Co1 Cr1 O12 V4 (space group P1) by r²SCAN+U → electron effective mass m_n* (density of states) 6.8 m₀, effective density of states for electrons at T = 300 K 4.5e+20 cm^-3, energy distance to the next-lowest conduction band with the same spin orientation 0.15 eV, energy of the opposite-spin conduction band minimum above the CBM 0.13 eV, hole effective mass m_p* 3.7 m₀, m*_DOS,h 2.9 m₀
Be1 F6 Li2 Na1 (space group C2/c) by r²SCAN → electron effective mass m_n* (density of states) 30 m₀, effective density of states for electrons at T = 300 K 4.1e+21 cm^-3, energy distance to the next-lowest conduction band with the same spin orientation 0.00 eV, hole effective mass m_p* 22 m₀, m*_DOS,h 16 m₀, effective density of states in the valence band at 300 K 1.6e+21 cm^-3
Hf1 In2 O8 Te1 (space group Cmmm) by r²SCAN → electron effective mass m_n* (density of states) 0.35 m₀, effective density of states for electrons at T = 300 K 5.2e+18 cm^-3, E_CB2 − E_CB1 2.66 eV, hole effective mass m_p* 1.2 m₀, m*_DOS,h 3.4 m₀, effective density of states in the valence band at 300 K 1.5e+20 cm^-3
Ga1 Rb1 Te2 (space group I4/mcm) by r²SCAN+rVV10 → electron effective mass m_n* (density of states) 0.31 m₀, effective density of states for electrons at T = 300 K 4.3e+18 cm^-3, E_CB2 − E_CB1 2.03 eV, hole effective mass m_p* 0.74 m₀, m*_DOS,h 2.6 m₀, effective density of states in the valence band at 300 K 1.1e+20 cm^-3
Ce1 Li1 Po2 (space group R-3m) by r²SCAN+rVV10 → electron effective mass m_n* (density of states) 20 m₀, effective density of states for electrons at T = 300 K 2.2e+21 cm^-3, energy distance to the next-lowest conduction band with the same spin orientation 0.00 eV, m*_DOS,h 28 m₀, effective density of states in the valence band at 300 K 3.7e+21 cm^-3, separation of the two highest valence bands in the VBM spin channel 0.30 eV
KLi2NpBr6 (space group R3) by r²SCAN+rVV10 → electron effective mass m_n* (density of states) 24 m₀, effective density of states for electrons at T = 300 K 3e+21 cm^-3, energy distance to the next-lowest conduction band with the same spin orientation 0.07 eV, energy of the opposite-spin conduction band minimum above the CBM 0.79 eV, m*_DOS,h 22 m₀, effective density of states in the valence band at 300 K 2.6e+21 cm^-3
Cs1 Hf1 Na1 S3 (space group Cmcm) by r²SCAN+rVV10 → electron effective mass m_n* (density of states) 1.2 m₀, effective density of states for electrons at T = 300 K 3.3e+19 cm^-3, E_CB2 − E_CB1 1.05 eV, hole effective mass m_p* 1.4 m₀, m*_DOS,h 2.8 m₀, effective density of states in the valence band at 300 K 1.2e+20 cm^-3
barium yttrium oxide (BaY2O4) (space group Cmcm) by r²SCAN → electron effective mass m_n* (density of states) 0.67 m₀, effective density of states for electrons at T = 300 K 1.4e+19 cm^-3, E_CB2 − E_CB1 0.35 eV, hole effective mass m_p* 3.5 m₀, m*_DOS,h 7.9 m₀, effective density of states in the valence band at 300 K 5.6e+20 cm^-3